Relaxed structures from a DFT study of a regular Si-O bond near the interface of SiO2 on the polar faces of 4H-SiC

They can include metastable forms and reference structures, such as a clean host or a free molecule. Learned potentials proposed many of the starting structures, and made any amorphous part.

A reaction's end (C91FH9O63Si120), relaxed in r2SCAN:
284
Lattice="11.0972 0 0 -0.4268 11.089 0 -0.8096 0.6209 25.9901" pbc="T T T"
C 4.055 4.638 0.497
C 4.932 1.637 0.641
C 3.168 7.629 0.622
C 7.959 1.044 0.731
C 0.967 5.305 0.72
C 6.154 6.865 0.692
C 8.273 9.031 0.692
C 10.848 0.116 0.754
C 1.884 2.385 0.754
C 10.011 3.055 0.779
C 7.03 3.893 0.77
C 9.18 6.071 0.809
C 0.181 8.293 0.797
C 5.302 9.819 0.776
C 2.316 10.564 0.751
Si 3.625 2.901 1.225
Si 2.751 5.856 1.162
Si 6.594 2.178 1.341
Si 5.734 5.132 1.283
Si 7.85 7.325 1.343
Si 4.875 8.088 1.324
Si 1.894 8.822 1.335
Si 7.032 10.324 1.262
Si 1.457 0.664 1.371
Si 0.603 3.582 1.375
Si 8.735 4.321 1.382
Si -0.228 6.589 1.428
Si 9.98 9.504 1.366
Si 4.032 11.046 1.354
Si 9.632 1.368 1.487
C 2.75 5.846 3.121
C 6.594 2.154 3.231
C 3.62 2.901 3.158
C 5.727 5.114 3.189
C 7.874 7.322 3.229
C 4.878 8.075 3.212
C 1.905 8.808 3.227
C 7.034 10.314 3.187
C 4.035 11.038 3.236
C 1.468 0.671 3.255
C 9.602 1.391 3.325
C 0.618 3.612 3.257
C 8.735 4.359 3.258
C -0.222 6.575 3.284
C 9.999 9.524 3.252
Si 5.31 3.389 3.837
Si 2.341 4.128 3.815
Si 7.437 5.597 3.849
Si 4.448 6.343 3.817
Si 1.497 7.074 3.845
Si 6.591 8.574 3.831
Si 6.171 0.431 3.855
Si 3.185 1.181 3.85
Si 0.21 1.898 3.915
Si 8.298 2.635 3.885
Si 10.445 4.847 3.886
Si 9.581 7.807 3.882
Si 3.607 9.309 3.859
Si 0.618 10.029 3.874
Si 8.726 10.753 3.892
C 5.315 3.383 5.742
C 2.345 4.128 5.732
C 7.443 5.599 5.745
C 4.456 6.345 5.726
C 1.495 7.075 5.745
C 6.592 8.568 5.735
C 6.172 0.42 5.752
C 3.186 1.175 5.757
C 0.202 1.9 5.792
C 8.298 2.635 5.769
C 10.444 4.852 5.768
C 9.586 7.81 5.768
C 3.609 9.306 5.758
C 0.622 10.032 5.772
C 8.725 10.758 5.777
Si 1.483 0.671 6.4
Si 9.58 1.399 6.385
Si 6.588 2.141 6.377
Si 3.615 2.895 6.384
Si 0.641 3.632 6.38
Si 8.729 4.364 6.373
Si 5.732 5.113 6.36
Si 2.764 5.847 6.38
Si -0.215 6.581 6.37
Si 7.867 7.33 6.363
Si 4.886 8.069 6.369
Si 1.909 8.8 6.387
Si 10.011 9.534 6.398
Si 7.017 10.281 6.394
Si 4.039 11.028 6.388
C 5.731 5.115 8.248
C 7.866 7.337 8.243
C 1.482 0.674 8.293
C 9.579 1.396 8.261
C 6.586 2.131 8.264
C 3.617 2.89 8.287
C 0.647 3.633 8.261
C 8.734 4.362 8.254
C 2.763 5.846 8.281
C -0.21 6.585 8.25
C 4.89 8.067 8.269
C 1.91 8.8 8.281
C 10.013 9.539 8.286
C 7.018 10.284 8.291
C 4.039 11.024 8.29
Si 6.996 3.862 8.845
Si 9.166 6.118 8.835
Si 7.878 0.922 8.921
Si 4.887 1.657 8.941
Si 1.913 2.406 8.925
Si 10.042 3.111 8.856
Si 4.037 4.614 8.921
Si 1.057 5.351 8.915
Si 6.168 6.834 8.894
Si 3.193 7.569 8.92
Si 0.201 8.305 8.904
Si 8.299 9.051 8.911
Si 5.314 9.786 8.926
Si 2.334 10.526 8.915
Si -0.662 11.27 8.91
C 10.056 3.1 10.72
C 6.989 3.852 10.701
C 9.166 6.123 10.687
C 7.883 0.927 10.84
C 1.913 2.414 10.834
C 4.043 4.616 10.832
C 1.059 5.348 10.829
C 6.172 6.832 10.794
C 3.199 7.571 10.829
C 0.197 8.299 10.797
C 8.297 9.051 10.814
C 5.316 9.785 10.837
C 2.33 10.527 10.806
C -0.665 11.279 10.804
C 4.886 1.655 10.876
Si 8.737 4.358 11.119
Si 1.475 0.68 11.408
Si 5.775 5.097 11.405
Si -0.251 6.565 11.409
Si 7.885 7.302 11.404
Si 1.9 8.8 11.424
Si 10.019 9.548 11.407
Si 9.595 1.431 11.467
Si 6.612 2.168 11.462
Si 3.605 2.91 11.505
Si 0.609 3.627 11.465
Si 2.772 5.849 11.471
Si 4.908 8.057 11.478
Si 7.024 10.286 11.458
Si 4.025 10.999 11.473
C 8.743 4.339 12.844
C 1.478 0.679 13.265
C 5.823 5.082 13.286
C -0.278 6.538 13.312
C 7.905 7.275 13.301
C 1.882 8.796 13.298
C 10.022 9.563 13.276
C 6.627 2.179 13.418
C 0.57 3.631 13.418
C 2.794 5.866 13.382
C 4.93 8.048 13.427
C 7.023 10.29 13.372
C 4.021 10.981 13.399
C 9.595 1.457 13.453
C 3.586 2.93 13.472
Si 7.643 5.44 13.821
Si 6.165 0.44 13.937
Si 3.153 1.159 13.938
Si 8.371 2.886 13.916
Si 10.202 4.799 13.869
Si 1.426 7.075 13.92
Si 9.602 7.818 13.864
Si 0.625 10.046 13.894
Si 0.239 1.881 14.007
Si 5.351 3.424 13.989
Si 4.568 6.291 13.971
Si 6.67 8.522 13.997
Si 3.557 9.196 14.036
Si 8.748 10.783 13.96
Si 2.244 4.208 14.063
C 8.73 4.415 15.171
H 1.268 7.164 15.367
O 9.545 7.948 15.49
O 0.692 10.215 15.536
O 3.005 1 15.582
O 5.525 3.623 15.612
O 4.827 6.134 15.598
O 7.001 8.578 15.625
O 8.762 10.518 15.585
O 5.787 0.465 15.651
O 0.486 1.669 15.66
O 1.969 4.508 15.671
O 3.351 8.948 15.655
H 4.401 11.335 15.744
Si 1.564 0.537 16.237
Si 8.506 9.012 16.166
H 8.712 4.454 16.257
Si 5.178 4.871 16.591
O 7.559 1.549 17.143
H 10.463 1.787 17.133
Si 2.389 5.148 17.117
O 2.513 6.761 17.103
Si 3.137 8.271 17.145
Si 6.119 0.72 17.395
O 3.843 4.524 17.422
F 4.144 11.004 17.568
O 8.814 8.926 17.719
O 6.208 5.218 17.778
O 4.612 8.236 17.79
O 1.244 11.497 17.828
O 10.07 1.592 17.993
O 5.345 2.077 17.951
O 6.37 10.404 17.971
O 2.088 9.075 18.078
Si 8.57 2.087 18.287
O 1.473 4.6 18.334
O 8.577 3.724 18.442
O 8.949 6.419 18.614
Si 5.669 9.1 18.66
Si 8.434 7.928 18.93
Si 1.513 10.319 18.944
O 6.826 8.034 19.069
Si 4.595 2.429 19.326
O 2.983 2.602 19.27
Si 8.671 5.022 19.412
Si 5.839 5.195 19.407
Si 1.869 3.699 19.647
O 0.09 10.023 19.647
O 8.103 1.443 19.713
H 4.922 6.269 19.771
O 5.21 3.793 19.898
O 4.931 9.603 19.996
O 0.545 2.946 20.192
O 7.264 5.281 20.172
O 2.53 10.654 20.175
O 4.958 1.214 20.321
O 9.142 8.481 20.261
O 9.805 4.793 20.534
Si 4.079 10.792 20.659
Si -0.994 9.666 20.788
O 2.399 4.66 20.871
Si 8.634 1.136 21.205
Si -0.53 3.557 21.249
O 9.19 10.931 21.225
O 9.514 2.422 21.681
O 1.032 6.707 21.755
O -0.227 9.054 22.085
O 7.335 0.92 22.174
Si 1.611 5.244 22.165
O 4.502 10.68 22.224
O 0.359 4.217 22.464
Si 0.186 7.655 22.755
Si 5.617 11.526 23.052
O 9.955 6.814 23.202
O 2.495 5.489 23.507
O 5.229 1.577 23.832
O 1.136 7.921 24.049
O 8.821 4.472 24.099
O 4.114 3.706 24.224
O 9.763 2.044 24.308
O 5.06 5.999 24.299
O 3.931 8.194 24.265
O 6.673 8.249 24.275
O 2.382 10.123 24.331
O 8.709 10.382 24.327
O 6.162 10.66 24.294
O -0.002 11.252 24.327
O 2.624 1.591 24.363
Si 9.584 5.887 24.464
Si 3.661 5.179 24.593
Si 4.08 2.209 24.743
Si 5.314 7.518 24.811
Si 2.435 8.568 24.76
Si 7.314 9.677 24.825
Si 1.497 11.328 24.897
Si 9.629 11.637 24.876
Si 8.795 3.13 25.038
O 7.446 2.144 25.324
O -0.1 5.667 25.281
O 8.547 6.775 25.352
H 0.992 3.017 25.648
H 6.251 4.5 25.665
H -0.647 8.866 25.691
H 4.462 10.451 25.673

A reaction's end (C91FH9O63Si120), relaxed in r2SCAN:
284
Lattice="11.0972 0 0 -0.4268 11.089 0 -0.8096 0.6209 25.9901" pbc="T T T"
C 4.056 4.632 0.498
C 4.926 1.633 0.641
C 3.169 7.621 0.62
C 7.96 1.036 0.726
C 0.969 5.298 0.718
C 6.156 6.858 0.689
C 8.275 9.021 0.694
C 10.848 0.106 0.756
C 1.883 2.378 0.751
C 10.012 3.048 0.778
C 7.031 3.885 0.766
C 9.181 6.062 0.809
C 0.182 8.284 0.794
C 5.3 9.812 0.777
C 2.315 10.556 0.751
Si 3.623 2.896 1.226
Si 2.752 5.85 1.161
Si 6.594 2.17 1.335
Si 5.736 5.125 1.281
Si 7.851 7.316 1.343
Si 4.876 8.081 1.323
Si 1.894 8.814 1.333
Si 7.032 10.316 1.258
Si 1.457 0.657 1.369
Si 0.604 3.575 1.372
Si 8.736 4.312 1.38
Si -0.227 6.581 1.426
Si 9.981 9.494 1.367
Si 4.031 11.039 1.352
Si 9.632 1.36 1.484
C 2.752 5.838 3.118
C 6.596 2.146 3.225
C 3.62 2.894 3.155
C 5.73 5.106 3.185
C 7.877 7.313 3.226
C 4.88 8.066 3.208
C 1.907 8.8 3.224
C 7.036 10.306 3.182
C 4.036 11.031 3.233
C 1.47 0.663 3.251
C 9.604 1.383 3.321
C 0.621 3.604 3.253
C 8.737 4.351 3.254
C -0.219 6.567 3.28
C 10.002 9.515 3.25
Si 6.173 0.423 3.85
Si 3.187 1.174 3.847
Si 5.312 3.382 3.831
Si 2.342 4.121 3.812
Si 7.44 5.588 3.844
Si 4.451 6.335 3.813
Si 1.499 7.067 3.842
Si 6.593 8.566 3.826
Si 0.213 1.89 3.91
Si 8.3 2.627 3.879
Si 10.447 4.838 3.881
Si 9.584 7.798 3.878
Si 3.609 9.301 3.855
Si 0.622 10.021 3.87
Si 8.728 10.745 3.887
C 6.175 0.411 5.745
C 5.318 3.375 5.734
C 2.348 4.12 5.727
C 7.447 5.589 5.737
C 4.459 6.338 5.72
C 1.499 7.069 5.741
C 6.595 8.559 5.728
C 3.19 1.168 5.753
C 0.207 1.891 5.787
C 8.302 2.626 5.761
C 10.448 4.844 5.761
C 9.59 7.801 5.762
C 3.613 9.298 5.752
C 0.628 10.024 5.766
C 8.729 10.749 5.77
Si 1.489 0.663 6.396
Si 9.585 1.39 6.376
Si 6.59 2.133 6.368
Si 3.619 2.888 6.378
Si 0.646 3.623 6.373
Si 8.733 4.355 6.363
Si 5.735 5.106 6.352
Si 2.768 5.839 6.375
Si -0.21 6.573 6.364
Si 7.87 7.32 6.353
Si 4.89 8.061 6.363
Si 1.914 8.793 6.383
Si 10.017 9.526 6.388
Si 7.02 10.271 6.386
Si 4.043 11.021 6.382
C 9.587 1.387 8.25
C 8.74 4.353 8.242
C 5.735 5.108 8.237
C -0.203 6.577 8.242
C 7.871 7.326 8.23
C 1.49 0.665 8.289
C 6.588 2.123 8.254
C 3.623 2.882 8.281
C 0.653 3.624 8.253
C 2.768 5.838 8.275
C 4.895 8.059 8.262
C 1.918 8.794 8.278
C 10.022 9.53 8.273
C 7.022 10.273 8.281
C 4.044 11.016 8.282
Si 10.048 3.103 8.844
Si 7.002 3.856 8.831
Si 9.173 6.109 8.822
Si 7.883 0.914 8.903
Si 4.89 1.646 8.934
Si 1.919 2.398 8.92
Si 4.043 4.606 8.914
Si 1.063 5.342 8.908
Si 6.174 6.827 8.884
Si 3.198 7.56 8.915
Si 0.209 8.296 8.896
Si 8.309 9.038 8.891
Si 5.315 9.779 8.918
Si 2.344 10.52 8.918
Si -0.654 11.261 8.9
C 10.062 3.091 10.706
C 6.996 3.848 10.683
C 9.176 6.114 10.672
C 7.888 0.917 10.812
C 1.918 2.407 10.826
C 4.049 4.608 10.822
C 1.064 5.338 10.821
C 6.179 6.825 10.784
C 3.204 7.562 10.823
C 0.208 8.29 10.788
C 8.316 9.034 10.784
C 5.318 9.777 10.83
C 2.345 10.522 10.816
C -0.655 11.269 10.793
C 4.889 1.645 10.87
Si 8.744 4.351 11.102
Si 1.484 0.675 11.411
Si 9.597 1.421 11.44
Si 6.617 2.163 11.435
Si 5.782 5.09 11.393
Si -0.244 6.556 11.401
Si 7.896 7.291 11.385
Si 1.909 8.793 11.424
Si 10.032 9.537 11.39
Si 7.04 10.265 11.409
Si 3.609 2.903 11.498
Si 0.614 3.617 11.457
Si 2.776 5.84 11.464
Si 4.912 8.049 11.469
Si 4.039 10.996 11.499
C 8.752 4.335 12.827
C 1.489 0.678 13.265
C 5.829 5.074 13.276
C -0.27 6.528 13.305
C 7.919 7.262 13.285
C 1.891 8.792 13.294
C 10.044 9.549 13.266
C 7.054 10.255 13.286
C 9.591 1.442 13.416
C 6.63 2.173 13.367
C 0.572 3.619 13.412
C 2.795 5.856 13.373
C 4.934 8.038 13.413
C 3.593 2.928 13.452
C 4.046 10.981 13.482
Si 7.647 5.428 13.807
Si 6.231 0.413 13.898
Si 8.368 2.876 13.878
Si 10.207 4.787 13.859
Si 1.434 7.07 13.918
Si 9.613 7.808 13.85
Si 0.647 10.048 13.893
Si 8.762 10.76 13.891
Si 3.16 1.174 13.98
Si 0.226 1.869 13.998
Si 5.355 3.408 13.961
Si 4.567 6.28 13.958
Si 6.675 8.508 13.952
Si 2.25 4.196 14.057
Si 3.565 9.18 14.062
C 8.729 4.395 15.155
H 1.26 7.132 15.364
O 9.551 7.965 15.481
O 0.706 10.232 15.535
O 6.584 0.395 15.569
O 2.888 1.168 15.595
O 5.517 3.582 15.592
O 4.803 6.103 15.585
O 6.988 8.564 15.589
O 3.281 8.77 15.622
O 8.684 10.529 15.551
O 0.365 1.644 15.659
O 1.971 4.491 15.667
H 7.131 11.345 15.709
Si 8.481 8.992 16.142
Si 1.512 0.579 16.239
H 8.706 4.426 16.242
Si 5.165 4.837 16.562
F 4.261 10.859 16.765
H 10.314 1.766 17.127
Si 2.379 5.108 17.126
O 2.465 6.721 17.166
Si 3.095 8.228 17.15
Si 5.991 0.663 17.275
O 7.338 1.696 17.364
O 3.841 4.494 17.42
O 6.222 5.187 17.726
O 8.738 8.943 17.704
O 4.57 8.216 17.797
O 1.208 11.513 17.832
O 4.952 1.802 17.854
O 9.921 1.522 17.974
O 2.08 9.099 18.069
O 6.203 10.449 18.084
O 1.46 4.548 18.335
Si 8.488 2.125 18.393
O 8.622 3.759 18.525
O 8.93 6.466 18.681
Si 5.589 9.078 18.706
Si 1.477 10.328 18.939
Si 8.382 7.971 18.952
O 6.775 8.044 19.092
Si 4.518 2.328 19.296
Si 5.82 5.121 19.344
O 2.923 2.578 19.388
Si 8.649 5.068 19.479
O 0.057 10.024 19.643
Si 1.821 3.7 19.687
O 5.296 3.652 19.746
H 4.832 6.131 19.707
O 8.091 1.479 19.824
O 4.808 9.517 20.041
O 0.465 3 20.225
O 7.202 5.295 20.169
O 2.49 10.676 20.175
O 4.958 1.163 20.326
O 9.064 8.577 20.272
O 9.748 4.866 20.641
Si 4.036 10.765 20.696
Si 10.083 9.708 20.809
O 2.372 4.679 20.886
Si 8.638 1.171 21.297
Si -0.573 3.614 21.317
O 9.232 10.996 21.295
O 9.48 2.481 21.77
O 1.026 6.73 21.761
O -0.245 9.061 22.084
O 7.337 0.912 22.247
Si 1.605 5.272 22.186
O 4.486 10.671 22.255
O 0.354 4.254 22.512
Si 0.172 7.67 22.762
Si 5.602 11.516 23.087
O 9.945 6.823 23.208
O 2.501 5.525 23.515
O 5.218 1.575 23.853
O 8.827 4.465 24.097
O 1.122 7.936 24.055
O 4.08 3.702 24.212
O 9.781 2.038 24.324
O 5.068 5.985 24.303
O 3.929 8.177 24.262
O 6.674 8.24 24.269
O 2.393 10.119 24.333
O 8.695 10.383 24.326
O 6.137 10.641 24.327
O -0.006 11.223 24.331
O 2.607 1.584 24.363
Si 9.584 5.884 24.464
Si 3.66 5.18 24.597
Si 4.059 2.209 24.748
Si 5.316 7.509 24.809
Si 2.436 8.562 24.761
Si 7.308 9.666 24.831
Si 1.494 11.316 24.897
Si 9.629 11.624 24.881
Si 8.801 3.124 25.039
O 7.453 2.134 25.318
O -0.099 5.665 25.278
O 8.543 6.765 25.353
H 0.993 3.01 25.646
H 6.254 4.495 25.661
H -0.646 8.858 25.689
H 4.457 10.443 25.675

A reaction's end (C91FH9O63Si120), relaxed in r2SCAN:
284
Lattice="11.0972 0 0 -0.4268 11.089 0 -0.8096 0.6209 25.9901" pbc="T T T"
C 4.058 4.632 0.5
C 4.928 1.631 0.641
C 3.167 7.621 0.622
C 7.957 1.037 0.731
C 0.968 5.296 0.722
C 6.154 6.859 0.695
C 8.27 9.026 0.689
C 10.847 0.108 0.755
C 1.883 2.378 0.753
C 10.01 3.047 0.779
C 7.029 3.885 0.772
C 9.18 6.063 0.807
C 0.179 8.285 0.796
C 5.301 9.812 0.774
C 2.314 10.555 0.751
Si 3.622 2.895 1.227
Si 2.75 5.849 1.165
Si 6.592 2.171 1.341
Si 5.734 5.126 1.288
Si 7.85 7.319 1.342
Si 4.874 8.081 1.325
Si 1.892 8.814 1.336
Si 7.029 10.317 1.264
Si 1.456 0.657 1.371
Si 0.602 3.574 1.377
Si 8.734 4.313 1.382
Si -0.229 6.581 1.428
Si 9.978 9.496 1.367
Si 4.03 11.039 1.353
Si 9.63 1.36 1.488
C 2.747 5.839 3.122
C 6.59 2.147 3.23
C 3.616 2.894 3.158
C 5.725 5.107 3.19
C 7.872 7.315 3.227
C 4.874 8.068 3.211
C 1.901 8.801 3.226
C 7.03 10.307 3.186
C 4.031 11.031 3.235
C 1.465 0.664 3.254
C 9.598 1.383 3.324
C 0.615 3.604 3.257
C 8.732 4.352 3.257
C -0.225 6.567 3.283
C 9.995 9.517 3.251
Si 5.306 3.382 3.837
Si 2.337 4.121 3.817
Si 7.434 5.59 3.848
Si 4.445 6.337 3.819
Si 1.493 7.067 3.846
Si 6.588 8.567 3.83
Si 6.167 0.424 3.855
Si 3.181 1.174 3.851
Si 0.207 1.891 3.915
Si 8.294 2.628 3.884
Si 10.441 4.839 3.886
Si 9.578 7.8 3.882
Si 3.602 9.302 3.859
Si 0.615 10.022 3.874
Si 8.722 10.746 3.892
C 5.309 3.376 5.741
C 2.339 4.121 5.731
C 7.438 5.592 5.742
C 4.45 6.339 5.726
C 1.489 7.069 5.745
C 6.586 8.561 5.732
C 6.165 0.413 5.75
C 3.18 1.168 5.756
C 0.197 1.893 5.791
C 8.293 2.627 5.767
C 10.439 4.845 5.766
C 9.581 7.803 5.766
C 3.603 9.3 5.756
C 0.617 10.025 5.771
C 8.719 10.751 5.775
Si 1.478 0.664 6.401
Si 9.575 1.391 6.384
Si 6.581 2.133 6.376
Si 3.609 2.888 6.385
Si 0.636 3.624 6.379
Si 8.723 4.357 6.37
Si 5.725 5.107 6.359
Si 2.759 5.84 6.38
Si -0.22 6.574 6.369
Si 7.86 7.323 6.36
Si 4.88 8.063 6.37
Si 1.904 8.794 6.388
Si 10.006 9.528 6.396
Si 7.01 10.274 6.393
Si 4.033 11.022 6.389
C 8.726 4.355 8.249
C 5.722 5.109 8.245
C -0.217 6.578 8.246
C 7.857 7.33 8.238
C 1.476 0.667 8.293
C 9.573 1.389 8.258
C 6.576 2.124 8.261
C 3.61 2.882 8.288
C 0.641 3.626 8.26
C 2.756 5.839 8.281
C 4.882 8.062 8.268
C 1.903 8.794 8.281
C 10.006 9.533 8.282
C 7.008 10.277 8.287
C 4.03 11.018 8.289
Si 6.988 3.856 8.841
Si 9.157 6.112 8.83
Si 7.869 0.915 8.917
Si 4.878 1.648 8.944
Si 1.906 2.399 8.928
Si 10.035 3.105 8.852
Si 4.029 4.605 8.923
Si 1.049 5.345 8.914
Si 6.159 6.829 8.892
Si 3.185 7.562 8.92
Si 0.192 8.298 8.901
Si 8.29 9.044 8.905
Si 5.303 9.781 8.927
Si 2.328 10.521 8.92
Si -0.668 11.264 8.909
C 10.046 3.095 10.714
C 6.979 3.847 10.692
C 9.156 6.119 10.68
C 7.872 0.92 10.829
C 1.903 2.407 10.838
C 4.032 4.605 10.835
C 1.048 5.342 10.826
C 6.16 6.827 10.79
C 3.189 7.564 10.829
C 0.186 8.293 10.79
C 8.286 9.044 10.801
C 5.303 9.781 10.837
C 2.324 10.521 10.813
C -0.672 11.273 10.803
C 4.875 1.646 10.878
Si 8.726 4.354 11.11
Si 1.468 0.673 11.417
Si 5.766 5.09 11.399
Si -0.263 6.559 11.404
Si 7.875 7.298 11.398
Si 1.888 8.793 11.421
Si 10.005 9.539 11.396
Si 9.581 1.425 11.454
Si 6.602 2.162 11.458
Si 3.596 2.896 11.512
Si 0.599 3.622 11.462
Si 2.761 5.841 11.47
Si 4.898 8.055 11.477
Si 7.013 10.279 11.453
Si 4.018 10.994 11.497
C 8.733 4.338 12.834
C 1.47 0.674 13.282
C 5.81 5.078 13.278
C -0.291 6.532 13.306
C 7.892 7.271 13.297
C 1.864 8.788 13.292
C 10.004 9.555 13.262
C 7.012 10.283 13.347
C 9.577 1.453 13.429
C 6.617 2.176 13.388
C 0.56 3.627 13.417
C 2.781 5.855 13.382
C 4.917 8.048 13.424
C 4.015 10.973 13.436
C 3.578 2.911 13.49
Si 7.63 5.437 13.811
Si 8.351 2.88 13.894
Si 10.188 4.794 13.862
Si 1.412 7.067 13.916
Si 9.589 7.812 13.856
Si 0.601 10.032 13.878
Si 8.725 10.78 13.934
Si 6.17 0.438 13.998
Si 3.154 1.137 13.974
Si 0.211 1.878 13.988
Si 5.352 3.413 13.976
Si 4.556 6.292 13.955
Si 6.659 8.529 13.987
Si 3.54 9.191 14.043
Si 2.241 4.192 14.062
C 8.715 4.408 15.16
H 1.241 7.134 15.363
O 9.539 7.951 15.486
O 0.622 10.19 15.527
O 6.062 0.506 15.618
O 2.919 0.984 15.64
O 5.542 3.626 15.601
O 4.819 6.146 15.583
O 6.997 8.581 15.62
O 3.259 8.864 15.631
O 8.749 10.531 15.566
O 0.405 1.666 15.655
O 1.989 4.46 15.68
Si 8.503 9.024 16.145
Si 1.431 0.513 16.237
H 8.693 4.448 16.245
Si 5.201 4.89 16.557
H 3.352 11.366 16.636
Si 2.412 5.112 17.117
O 2.492 6.719 17.107
Si 3.057 8.248 17.139
Si 6.367 0.838 17.171
O 7.715 1.734 17.201
H -0.555 1.904 17.197
O 3.886 4.525 17.421
F 3.676 10.787 17.353
O 6.27 5.241 17.712
O 8.81 8.998 17.706
O 5.226 1.837 17.782
O 4.539 8.259 17.775
O 1.144 11.452 17.824
O 6.196 10.493 17.909
O 10.194 1.693 18.074
O 1.965 8.989 18.093
O 1.505 4.565 18.341
Si 8.709 2.203 18.386
O 8.697 3.828 18.515
Si 5.61 9.135 18.602
O 8.992 6.524 18.686
Si 8.408 8.022 18.929
Si 1.458 10.277 18.94
O 6.794 8.091 18.97
Si 4.633 2.342 19.202
O 3.03 2.603 19.256
Si 5.895 5.149 19.332
Si 8.73 5.128 19.482
O 8.183 1.494 19.749
Si 1.912 3.693 19.664
O 5.398 3.658 19.695
H 4.895 6.137 19.724
O 0.053 10.025 19.69
O 4.91 9.586 19.974
O 2.52 10.644 20.13
O 4.987 1.173 20.244
O 0.572 2.983 20.233
O 7.275 5.333 20.163
O 9.015 8.618 20.291
O 9.85 4.884 20.616
Si 4.069 10.782 20.632
Si 10.069 9.71 20.841
O 2.452 4.664 20.88
Si 8.662 1.2 21.265
Si -0.493 3.615 21.293
O 9.236 11.013 21.322
O 9.521 2.507 21.72
O 1.057 6.719 21.749
O -0.263 9.034 22.101
O 7.333 0.97 22.185
Si 1.662 5.268 22.169
O 4.5 10.706 22.197
O 0.42 4.242 22.501
Si 0.187 7.642 22.758
Si 5.614 11.539 23.045
O 9.965 6.786 23.196
O 2.538 5.536 23.505
O 5.224 1.576 23.838
O 8.829 4.457 24.096
O 1.132 7.918 24.052
O 4.089 3.7 24.217
O 9.765 2.031 24.309
O 5.086 5.983 24.313
O 3.932 8.173 24.265
O 6.675 8.242 24.277
O 2.388 10.111 24.331
O 8.707 10.375 24.327
O 6.16 10.648 24.267
O -0.002 11.233 24.328
O 2.619 1.578 24.362
Si 9.59 5.872 24.467
Si 3.677 5.179 24.603
Si 4.069 2.204 24.747
Si 5.319 7.509 24.817
Si 2.438 8.556 24.762
Si 7.309 9.673 24.822
Si 1.498 11.314 24.898
Si 9.631 11.624 24.879
Si 8.797 3.118 25.04
O 7.446 2.134 25.322
O -0.094 5.658 25.283
O 8.551 6.762 25.349
H 0.992 3.011 25.648
H 6.251 4.494 25.667
H -0.649 8.858 25.691
H 4.461 10.445 25.67
